Calculated properties

crystal & case & functional & remark & result \\
\hline
missing O atom near the interface of amorphous Al2O3 with amorphous InGaZn4O7 & site in the amorphous Al2O3 film, 0.2 Å off interface 1, bonds to 1 aluminum, 1 gallium and 2 zinc & HISS & one site in one model; a nearby site is lower; a lower state of another sort isn't counted; not converged with the cell's size; a lower structure may be missing; the same calculation in HSE06 missed its lab check & E(+2/0) − EV, with EV of amorphous InGaZn4O7 3.15 eV \\
an O vacancy with added NH near the interface of amorphous HfO2 on amorphous InGaZn4O7 & 0.6 Å into the amorphous InGaZn4O7 from interface 1 & r2SCAN & one site in one model; the glass itself may hold the carrier; the passivant doesn't stay bonded at the defect; includes a wider rearrangement of the stack; the same calculation in HSE06 missed its lab check & E(+4/0) − EV, with EV of amorphous InGaZn4O7 0.45 eV \\